First-principles data

compound  case  method  remark  result
fcc Cu(100) with one adsorbed Cl atom per cell  102 Å² surface cell  PBEsol + Boltzmann transport  the same calculation in r2SCAN missed its lab check  fraction of drift momentum lost in surface scattering, 1 - p (0 if specular) 0.182; resistivity increase due to surface scattering times film thickness, per surface, for thick films 2.09 μΩ cm nm; cross section for diffuse scattering per defect 18.0 Å²; surface-defect resistivity increase times thickness, referred to the clean surface, per 1 nm⁻² of defects 2.07 μΩ cm nm
Al/Nb-terminated D022 Al3Nb(001) with a flat, clean surface  primitive in-plane cell  LAK + Boltzmann transport  the same calculation in r2SCAN missed its lab check on pure metals  fraction of drift momentum lost in surface scattering, 1 - p (0 if specular) 0.013; resistivity increase due to surface scattering times film thickness, per surface, for thick films 1.87 μΩ cm nm; pre-relaxation diffuseness 1 - p of electron scattering (0 if perfectly specular) 0.025; (ρ − ρ_bulk)·d per surface of a thick film in the fully diffuse limit 147.48 μΩ cm nm
hcp Ru(0001) roughened by a two-layer-high mound of about one monolayer of its own atoms  101 Å² surface cell  LAK + Boltzmann transport  the same calculation in r2SCAN missed its lab check  fraction of drift momentum lost in surface scattering, 1 - p (0 if specular) 0.836; resistivity increase due to surface scattering times film thickness, per surface, for thick films 6.00 μΩ cm nm
C11b MoSi2(110) roughened by a half-monolayer strip of its own atoms between two straight steps  distance between step edges ≈ 11.8 Å, surface repeat unit of 106 Å²  r²SCAN + Boltzmann transport  this method missed its lab check on pure metals  fraction of drift momentum lost in surface scattering, 1 - p (0 if specular) 0.240; thickness-normalized surface resistivity contribution, Δρ·t per surface, thick film, current-direction average 21.99 μΩ cm nm; per-surface coefficient of the 1/thickness term in thick-film resistivity along [1-1-1], parallel to the step edges 12.20 μΩ cm nm; added resistivity times thickness per surface of a thick film (current perpendicular to [1-1-1], across the steps) 31.29 μΩ cm nm
Mo-terminated A15 Mo3Al(110) with a flat, clean surface  surface termination: first layer 0.87 Å above second layer ((Al)), primitive in-plane cell  PBEsol + Boltzmann transport  the same calculation in r2SCAN missed its lab check on pure metals  fraction of drift momentum lost in surface scattering, 1 - p (0 if specular) 0.199; thickness-normalized surface resistivity contribution, Δρ·t per surface, thick film, current-direction average 4.70 μΩ cm nm; (ρ_film − ρ_0)·t/2 for a thick film with two identical surfaces, j ∥ [001] 3.73 μΩ cm nm; (ρ_film − ρ_0)·t/2 for a thick film with two identical surfaces, j ∥ [1-10] 5.69 μΩ cm nm; pre-relaxation diffuseness 1 - p of electron scattering (0 if perfectly specular) 0.189; (ρ − ρ_bulk)·d per surface of a thick film in the fully diffuse limit 23.60 μΩ cm nm
CsCl-type RhAl(110) with one surface Rh vacancy per cell  lateral cell area of 100 Å²  r²SCAN + Boltzmann transport  this method missed its lab check on pure metals; a wider cell would probably scatter more  fraction of drift momentum lost in surface scattering, 1 - p (0 if specular) 0.247; thickness-normalized surface resistivity contribution, Δρ·t per surface, thick film, current-direction average 6.98 μΩ cm nm; (ρ_film − ρ_0)·t/2 for a thick film with two identical surfaces, j ∥ [001] 6.53 μΩ cm nm; (ρ_film − ρ_0)·t/2 for a thick film with two identical surfaces, j ∥ [1-10] 7.52 μΩ cm nm; cross section for diffuse scattering per defect 14.5 Å²; surface-defect resistivity increase times thickness, referred to the clean surface, per 1 nm⁻² of defects 4.10 μΩ cm nm
Al-terminated C15 Al2Sc(111) with a flat, clean surface  cut with its top layer 1.64 Å above the next (Sc) layer, primitive surface cell  LAK + Boltzmann transport  the same calculation in r2SCAN missed its lab check on pure metals  fraction of drift momentum lost in surface scattering, 1 - p (0 if specular) 0.520; resistivity increase due to surface scattering times film thickness, per surface, for thick films 13.73 μΩ cm nm; pre-relaxation diffuseness 1 - p of electron scattering (0 if perfectly specular) 0.517; (ρ − ρ_bulk)·d per surface of a thick film in the fully diffuse limit 26.42 μΩ cm nm
Si-terminated CaF2-type CoSi2(100) with a single C atom adsorbed per surface supercell  lateral cell area of 113 Å²  r²SCAN + Boltzmann transport  this method missed its lab check on pure metals; the bare face reconstructs in this cell; includes a change of the whole surface's reconstruction  fraction of drift momentum lost in surface scattering, 1 - p (0 if specular) 0.572; resistivity increase due to surface scattering times film thickness, per surface, for thick films 9.36 μΩ cm nm; cross section for diffuse scattering per defect -7.0 Å²; surface-defect resistivity increase times thickness, referred to the clean surface, per 1 nm⁻² of defects -1.15 μΩ cm nm
fcc Rh(111) with 4.0 Cl atoms per nm², deposited at random and annealed  mean of 2 samples, 100 Å² surface cell  LAK + Boltzmann transport  the same calculation in r2SCAN missed its lab check  fraction of drift momentum lost in surface scattering, 1 - p (0 if specular) 0.918; resistivity increase due to surface scattering times film thickness, per surface, for thick films 4.75 μΩ cm nm
L10 TiAl(111) under a thin melt-quenched TiN layer  43×10¹⁴ atoms/cm² in the layer, 2-sample average, 111 Å² lateral cell  PBEsol + Boltzmann transport  the same calculation in r2SCAN missed its lab check on pure metals; a learned potential made the layer; so thin a layer can crystallize, which makes the result depend on the cell; a lower electronic state was found but not used  fraction of drift momentum lost in surface scattering, 1 - p (0 if specular) 0.867; thickness-normalized surface resistivity contribution, Δρ·t per surface, thick film, current-direction average 15.40 μΩ cm nm; (ρ_film − ρ_0)·t/2 for a thick film with two identical surfaces, j ∥ [1-10] 12.10 μΩ cm nm; (ρ_film − ρ_0)·t/2 for a thick film with two identical surfaces, j ∥ [11-2] 18.70 μΩ cm nm
fcc iridium (100) surface with 7.6 nitrogen atoms per square nanometer, deposited at random sites and annealed  2 structures sampled and averaged, surface repeat unit of 118 Å²  PBEsol + SOC + Boltzmann transport  the same calculation in r2SCAN missed its lab check  fraction of drift momentum lost in surface scattering, 1 - p (0 if specular) 0.863; resistivity increase due to surface scattering times film thickness, per surface, for thick films 6.63 μΩ cm nm
CsCl-type IrAl(110) with one surface Al vacancy per cell  lateral cell area of 101 Å²  PBEsol + Boltzmann transport  the same calculation in r2SCAN missed its lab check on pure metals; a wider cell would probably scatter more  fraction of drift momentum lost in surface scattering, 1 - p (0 if specular) 0.374; thickness-normalized surface resistivity contribution, Δρ·t per surface, thick film, current-direction average 15.26 μΩ cm nm; (ρ_film − ρ_0)·t/2 for a thick film with two identical surfaces, j ∥ [001] 8.94 μΩ cm nm; (ρ_film − ρ_0)·t/2 for a thick film with two identical surfaces, j ∥ [1-10] 21.37 μΩ cm nm; cross section for diffuse scattering per defect 14.3 Å²; surface-defect resistivity increase times thickness, referred to the clean surface, per 1 nm⁻² of defects 5.83 μΩ cm nm
hcp Ru(11-20) capped with a thin melt-quenched SiO2 layer  38×10¹⁴ atoms/cm² in the layer, 2-sample average, 80 Å² lateral cell  PBEsol + Boltzmann transport  the same calculation in r2SCAN missed its lab check; a learned potential made the layer  fraction of drift momentum lost in surface scattering, 1 - p (0 if specular) 0.815; thickness-normalized surface resistivity contribution, Δρ·t per surface, thick film, current-direction average 6.30 μΩ cm nm; (ρ_film − ρ_0)·t/2 for a thick film with two identical surfaces, j ∥ [0001] 3.37 μΩ cm nm; (ρ_film − ρ_0)·t/2 for a thick film with two identical surfaces, j ∥ [1-100] 9.24 μΩ cm nm
Si-terminated fluorite CoSi2(111) under a thin melt-quenched Ru layer  30 added atoms per nm², averaged over 2 structures, slab cut so its surface layer lies 0.77 Å above the subsurface (Co) layer, lateral cell area 147 Å²  PBEsol + Boltzmann transport  the same calculation in r2SCAN missed its lab check on pure metals; a learned potential made the layer; so thin a layer can crystallize, which makes the result depend on the cell  fraction of drift momentum lost in surface scattering, 1 - p (0 if specular) 0.714; resistivity increase due to surface scattering times film thickness, per surface, for thick films 13.28 μΩ cm nm
Hf-terminated CuAl2-type Hf2Si(101) with a flat, clean surface  cut with its top layer 0.38 Å above the next (Si) layer, primitive surface cell  LAK + Boltzmann transport  the same calculation in r2SCAN missed its lab check on pure metals  fraction of drift momentum lost in surface scattering, 1 - p (0 if specular) 0.664; thickness-normalized surface resistivity contribution, Δρ·t per surface, thick film, current-direction average 43.14 μΩ cm nm; (ρ_film − ρ_0)·t/2 for a thick film with two identical surfaces, j ∥ [010] 34.68 μΩ cm nm; (ρ_film − ρ_0)·t/2 for a thick film with two identical surfaces, j ∥ [10-1] 51.28 μΩ cm nm; pre-relaxation diffuseness 1 - p of electron scattering (0 if perfectly specular) 0.675; (ρ − ρ_bulk)·d per surface of a thick film in the fully diffuse limit 64.93 μΩ cm nm
fcc Ir(100) under a thin melt-quenched Ta layer  layer of 26 atoms per nm², mean of 2 samples, 118 Å² surface cell  LAK + Boltzmann transport  the same calculation in r2SCAN missed its lab check; a learned potential made the layer; so thin a layer can crystallize, which makes the result depend on the cell; the samples are probably one ordered structure  fraction of drift momentum lost in surface scattering, 1 - p (0 if specular) 0.586; resistivity increase due to surface scattering times film thickness, per surface, for thick films 4.40 μΩ cm nm
Rh/Si-terminated B20 RhSi(100) with a flat, clean surface  terminated with the top layer 0.89 Å above the next (Rh/Si) layer, (1×1) surface cell  LAK + Boltzmann transport  the same calculation in r2SCAN missed its lab check on pure metals; leaves out conduction by topological surface states  fraction of drift momentum lost in surface scattering, 1 - p (0 if specular) 0.182; thickness-normalized surface resistivity contribution, Δρ·t per surface, thick film, current-direction average 24.34 μΩ cm nm; thickness times the resistivity added by one surface of a thick film, for current along whichever of two perpendicular surface axes is less resistive 23.88 μΩ cm nm; product of film thickness and surface-induced resistivity increase per surface (thick film, current along the more resistive of two orthogonal in-plane directions) 24.80 μΩ cm nm; pre-relaxation diffuseness 1 - p of electron scattering (0 if perfectly specular) 0.185; (ρ − ρ_bulk)·d per surface of a thick film in the fully diffuse limit 133.70 μΩ cm nm
CsCl-type RuAl(110) with 8.0 F atoms per nm², deposited at random and annealed  mean of 2 samples, 101 Å² surface cell  PBEsol + Boltzmann transport  the same calculation in r2SCAN missed its lab check on pure metals  fraction of drift momentum lost in surface scattering, 1 - p (0 if specular) 0.758; thickness-normalized surface resistivity contribution, Δρ·t per surface, thick film, current-direction average 8.24 μΩ cm nm; (ρ_film − ρ_0)·t/2 for a thick film with two identical surfaces, j ∥ [001] 4.30 μΩ cm nm; (ρ_film − ρ_0)·t/2 for a thick film with two identical surfaces, j ∥ [1-10] 12.19 μΩ cm nm
atomically rough CsCl-structured NiAl(110) (self-adatom coverage 0.75 ML, random lattice sites)  2 structures sampled and averaged, surface repeat unit of 93 Å²  r²SCAN + Boltzmann transport  this method missed its lab check on pure metals  fraction of drift momentum lost in surface scattering, 1 - p (0 if specular) 0.755; thickness-normalized surface resistivity contribution, Δρ·t per surface, thick film, current-direction average 10.45 μΩ cm nm; (ρ_film − ρ_0)·t/2 for a thick film with two identical surfaces, j ∥ [001] 7.78 μΩ cm nm; (ρ_film − ρ_0)·t/2 for a thick film with two identical surfaces, j ∥ [1-10] 13.13 μΩ cm nm
Pd/Si-terminated Fe2P-type Pd2Si(0001) roughened by a half-monolayer strip of its own atoms between two straight steps  cut with its top layer 1.75 Å above the next (Pd/Si) layer, termination variant 1, steps about 11.2 Å apart, 145 Å² surface cell  LAK + Boltzmann transport  the same calculation in r2SCAN missed its lab check on pure metals  fraction of drift momentum lost in surface scattering, 1 - p (0 if specular) 0.576; thickness-normalized surface resistivity contribution, Δρ·t per surface, thick film, current-direction average 27.72 μΩ cm nm; per-surface coefficient of the 1/thickness term in thick-film resistivity along [11-20], parallel to the step edges 18.45 μΩ cm nm; (ρ − ρ_bulk)·t per surface of a thick film (current along [1-100], ⊥ steps) 36.81 μΩ cm nm
D022 Al3Ti(112) under a thin melt-quenched Al2O3 layer  50×10¹⁴ atoms/cm² in the layer, 2-sample average, 110 Å² lateral cell  LAK + Boltzmann transport  the same calculation in r2SCAN missed its lab check on pure metals; a learned potential made the layer  fraction of drift momentum lost in surface scattering, 1 - p (0 if specular) 0.872; thickness-normalized surface resistivity contribution, Δρ·t per surface, thick film, current-direction average 22.02 μΩ cm nm; (ρ_film − ρ_0)·t/2 for a thick film with two identical surfaces, j ∥ [11-1] 26.23 μΩ cm nm; (ρ_film − ρ_0)·t/2 for a thick film with two identical surfaces, j ∥ [1-10] 17.81 μΩ cm nm
D022 Al3Hf(112) with 16.4 O atoms per nm², deposited at random and annealed  2 structures sampled and averaged, surface repeat unit of 116 Å²  PBEsol + SOC + Boltzmann transport  the same calculation in r2SCAN missed its lab check on pure metals  fraction of drift momentum lost in surface scattering, 1 - p (0 if specular) 0.870; thickness-normalized surface resistivity contribution, Δρ·t per surface, thick film, current-direction average 23.26 μΩ cm nm; (ρ_film − ρ_0)·t/2 for a thick film with two identical surfaces, j ∥ [11-1] 26.91 μΩ cm nm; (ρ_film − ρ_0)·t/2 for a thick film with two identical surfaces, j ∥ [1-10] 19.63 μΩ cm nm
Cu3Au-type Al3Zr(111) with one adsorbed fluorine atom per surface cell  lateral cell area of 116 Å²  PBEsol + Boltzmann transport  the same calculation in r2SCAN missed its lab check on pure metals; a wider cell would probably scatter more  fraction of drift momentum lost in surface scattering, 1 - p (0 if specular) 0.587; resistivity increase due to surface scattering times film thickness, per surface, for thick films 10.12 μΩ cm nm; cross section for diffuse scattering per defect 8.5 Å²; surface-defect resistivity increase times thickness, referred to the clean surface, per 1 nm⁻² of defects 1.47 μΩ cm nm
bcc-W(110) + 1 F adatom/cell  lateral cell area of 114 Å²  r²SCAN + Boltzmann transport  this method missed its lab check  fraction of drift momentum lost in surface scattering, 1 - p (0 if specular) 0.260; thickness-normalized surface resistivity contribution, Δρ·t per surface, thick film, current-direction average 3.78 μΩ cm nm; (ρ_film − ρ_0)·t/2 for a thick film with two identical surfaces, j ∥ [001] 4.98 μΩ cm nm; (ρ_film − ρ_0)·t/2 for a thick film with two identical surfaces, j ∥ [1-10] 2.58 μΩ cm nm; cross section for diffuse scattering per defect 24.9 Å²; surface-defect resistivity increase times thickness, referred to the clean surface, per 1 nm⁻² of defects 3.62 μΩ cm nm